DFT results

With DFT (r2SCAN), we obtain for a neutral Sn vacancy in Ti3Au4Sn4 (I-42m) (Sn-rich) an E_form of 3.14 eV. Calculations on ReV2 (I4/mmm) with DFT (r2SCAN) yield a magnetic moment per atom of 0.00 Bohr magnetons per atom. With DFT (r2SCAN), we obtain for the (211) surface of V2W (I4/mmm) a vacuum work function of 4.10 eV. Calculations on the (001) surface plane of Ni2O4Th (P4/nmm) with r²SCAN+U (remark: may be polar) yield a surface energy σ of 1.11 J/m^2.